{"formula": "ThSe2 (thorium(IV) selenide)", "sg": "Pnma", "case": "(001) facet, outermost layer Se, subsurface Th", "xc": "r2SCAN+rVV10", "γ_surf [J/m²]": 0.77}
{"formula": "NaPrTe2", "sg": "Fd-3m", "case": "Na-site vacancy", "xc": "r2SCAN+rVV10 with HSE06 band edges", "remark": "further charges may be stable; 4f levels left out", "(-/0) charge transition level above the VBM [eV]": 0.05, "(-/0) charge transition level below the CBM [eV]": 1.58}
{"formula": "AgFeV2O7(100)", "sg": "P-1", "case": "outermost layer O, subsurface O and AgFe", "xc": "r2SCAN+U", "γ_surf [J/m²]": 0.53}
{"formula": "SrNb4O11", "sg": "P6322", "case": "O-site vacancy, site 12i at 0.06 0.44 0.65", "xc": "r2SCAN with HSE06 band edges", "remark": "further charges may be stable", "zero-phonon transition energy for hole capture by the q = +1 defect [eV]": 3.86, "reorganization energy for hole capture by the q = +1 defect [eV]": 0.68, "average phonon energy for hole capture in charge state +1 [meV]": 83, "lower bound on the HR factor for hole capture at charge +1": 8.2, "classical NMP hole-capture barrier (initial charge state +1) [eV]": 3.75, "peak photon energy emitted if hole capture by the +1 charge state is radiative [eV]": 3.18}
{"formula": "trigonal trimagnesium dibismuthide", "case": "Mg-site vacancy, site 1a at 0 0 0, in the growth that favours it most", "xc": "r2SCAN+rVV10 with HSE06 band edges", "defect formation energy at the valence band maximum (q = 0) [eV]": 0.67, "defect formation energy at the valence band maximum (q = -1) [eV]": 0.67, "defect formation energy at the valence band maximum (q = -2) [eV]": 0.68}
{"formula": "wolframite indium orthoniobate", "case": "W substituting for Nb", "xc": "hybrid DFT (HSE06)", "(0/+) charge transition level above the VBM [eV]": 3.90, "(0/+) charge transition level below the CBM [eV]": 0.97, "(-/0) charge transition level above the VBM [eV]": 4.47, "(-/0) charge transition level below the CBM [eV]": 0.40, "(2-/-) charge transition level above the VBM [eV]": 4.74, "(2-/-) charge transition level below the CBM [eV]": 0.13}
{"formula": "Ba5Nb1.5Ta2.5O15", "sg": "P-3m1", "case": "randomly substituted solid solution", "xc": "DFT (r2SCAN)", "atomic volume [Å^3/atom]": 14.4}
{"formula": "K3Ho(PO4)2(10-1)", "sg": "P21/m", "case": "outermost layer 3 O, subsurface K", "xc": "DFT (r2SCAN)", "γ_surf [J/m²]": 0.46}
{"formula": "Ba4SrSn5O15", "sg": "R-3m", "case": "O-site vacancy, site 9e at 0.5 0 0", "xc": "r2SCAN with HSE06 band edges", "remark": "further charges may be stable; The perfect crystal gains by a distortion that a defect or a carrier set off in another calculation, so it is probably unstable at 0 K, and these numbers are for the undistorted form", "number of unpaired electrons in the +2 charge state": 0.00, "number of unpaired electrons in the +1 charge state": 1, "number of unpaired electrons in the 0 charge state": 0.00}
{"formula": "beta-gallium sesquioxide", "sg": "C2/m", "case": "defect pair of Be substituting for Ga and N substituting for O", "xc": "PBE0", "remark": "Be_Ga–N_O(+6) has rearranged away from the named sites; the host may rearrange around Be_Ga–N_O(+6); Be_Ga–N_O(+6) may not be converged; Be_Ga–N_O(+4) has rearranged away from the named sites; Be_Ga–N_O(+4) may not be converged; the host may rearrange around Be_Ga–N_O(+4)", "(4+/6+) charge transition level above the VBM [eV]": 0.89}
{"formula": "BaPdTeO6", "sg": "P312", "case": "La on Ba's site", "xc": "r2SCAN with HSE06 band edges", "remark": "further charges may be stable", "number of unpaired electrons in the +1 charge state": 0.00, "number of unpaired electrons in the 0 charge state": 1}
{"formula": "V2O3(SeO3)2", "sg": "P21/c", "case": "Mo substituting for vanadium, site 4e at 0.04 0.17 0.43", "xc": "r2SCAN+rVV10 with HSE06 band edges", "emission FWHM at room temperature for hole capture in charge state 0 [eV]": 0.47}
{"formula": "La2SiO4Se", "sg": "Pbcm", "case": "Si-site vacancy, in the growth that favours it most", "xc": "r2SCAN with HSE06 band edges", "remark": "further charges may be stable", "defect formation energy with E_F halfway between the VBM and CBM [eV]": -2.54}
{"formula": "YMnGe(001)", "sg": "Pnma", "case": "outermost layer a half layer of Mn, subsurface a half layer of Mn and Ge", "xc": "DFT (r2SCAN)", "local magnetic moment of the topmost Mn atoms [μ_B]": 4.20}
{"formula": "Bi2Te2.267Se0.733", "sg": "R-3m", "case": "randomly substituted solid solution", "xc": "hybrid DFT (HSE06)", "theoretical energy gap [eV]": 0.81}
{"formula": "TaW(100)", "sg": "C2/m", "case": "outermost layer TaW, subsurface TaW", "xc": "DFT (r2SCAN)", "electron work function [eV]": 4.03}
{"formula": "Sn2SbTe", "sg": "R3m", "xc": "r2SCAN+rVV10", "electronic density of states N(E_F) with SO coupling [per eV per atom]": 0.50}
{"formula": "Sr6NbO8(110)", "sg": "Fm-3m", "case": "outermost layer a half layer of Sr, subsurface 2 O", "xc": "DFT (r2SCAN)", "outward displacement of the outermost Sr atoms relative to the slab centre [Å]": -0.14}
{"formula": "Ca11Al14O32", "sg": "C2", "case": "O-site vacancy, site 4c at 0.22 0.3 0.63, in the growth that favours it most", "xc": "r2SCAN with HSE06 band edges", "remark": "further charges may be stable", "defect formation energy with E_F halfway between the VBM and CBM [eV]": -0.42}
{"formula": "CsPbPSe4(010)", "sg": "Pnma", "case": "outermost layer a half layer of Se, subsurface CsPbPSe2, from the bulk band edges", "xc": "r2SCAN+rVV10", "IP [eV]": 5.34}
{"formula": "Zn2SnSiP4", "sg": "I-4", "case": "interstitial H atom, in the growth that favours it most", "xc": "r2SCAN with HSE06 band edges", "defect formation energy with E_F halfway between the VBM and CBM [eV]": 1.63}
{"formula": "P4ON6", "sg": "Pnnm", "case": "O-site vacancy", "xc": "hybrid DFT (HSE06)", "remark": "further charges may be stable", "(0/2+) charge transition level above the VBM [eV]": 1.22, "(0/2+) charge transition level below the CBM [eV]": 4.80, "(-/0) charge transition level above the VBM [eV]": 4.16, "(-/0) charge transition level below the CBM [eV]": 1.86, "(2-/-) charge transition level above the VBM [eV]": 4.33, "(2-/-) charge transition level below the CBM [eV]": 1.69}
{"formula": "Sr2Cu2CoO2S2", "sg": "I4/mmm", "xc": "DFT (r2SCAN)", "ΔE_f [eV atom⁻¹]": -1.56}
{"formula": "BaYAgTe3", "sg": "Cmcm", "case": "Dy substituting for Y, in the growth that favours it most", "xc": "r2SCAN+rVV10 with HSE06 band edges", "defect formation energy with E_F halfway between the VBM and CBM [eV]": 0.05}
{"formula": "Pr5Tl3(110)", "sg": "I4/mcm", "case": "outermost layer 2 Pr, subsurface Tl", "xc": "DFT (r2SCAN)", "electron work function [eV]": 2.93}
{"formula": "fluorite-type calcium difluoride", "sg": "Fm-3m", "case": "interstitial Au diffusion, -1 charge state", "xc": "hybrid DFT (HSE06)", "remark": "In r2SCAN a form with the displaced host atom further from the guest, or the host further rearranged, lies up to 0.6 eV below the lowest compact form; The lowest form's or the saddle's largest moves, in the smaller cell and then in HSE06, add up to over 0.8 Å, so HSE06's value is less sure", "E_mig within the (1 1 1) plane [eV]": 0.12}
{"formula": "YWN3", "sg": "P21/m", "case": "Nb on W's site", "xc": "r2SCAN with HSE06 band edges", "remark": "further charges may be stable", "(-/3+) charge transition level above the VBM [eV]": 0.57, "(-/3+) charge transition level below the CBM [eV]": 1.82}
{"formula": "GdAu(010)", "sg": "Cmcm", "case": "outermost layer Gd, subsurface Au", "xc": "DFT (r2SCAN)", "local magnetic moment of the topmost Gd atoms [μ_B]": 7.17}
{"formula": "Zn4TeSe3", "sg": "R3m", "case": "Te vacancy", "xc": "r2SCAN+rVV10 with HSE06 band edges", "zero-phonon transition energy for hole capture by the q = -2 defect [eV]": 1.15, "reorganization energy for hole capture by the q = -2 defect [eV]": 0.34, "average phonon energy for hole capture in charge state -2 [meV]": 22, "lower bound on the HR factor for hole capture at charge -2": 15.0, "classical NMP hole-capture barrier (initial charge state -2) [eV]": 0.49, "peak photon energy emitted if hole capture by the -2 charge state is radiative [eV]": 0.82}
{"formula": "Sc2Te3 (scandium sesquitelluride)", "sg": "Immm", "case": "(011) facet, outermost layer Te, subsurface Sc, Te and Sc, from the bulk band edges", "xc": "r2SCAN+rVV10", "IP [eV]": 5.04}
{"formula": "Bi2Se2S", "sg": "Pnma", "case": "Er substituting for Bi, site 4c at 0.01 0.25 0.17, in the growth that favours it most", "xc": "r2SCAN+rVV10 with HSE06 band edges", "remark": "further charges may be stable", "defect formation energy with E_F halfway between the VBM and CBM [eV]": 0.46}
{"formula": "MgP2O6 (magnesium metaphosphate)", "sg": "C2/c", "case": "(110) facet, outermost layer O, subsurface MgO", "xc": "DFT (r2SCAN)", "γ_surf [J/m²]": 0.63}